First-principles data

Calculations on CsBr2F (Pmmm) with r2SCAN+rVV10 yield an atomic volume of 36 Å³ per atom.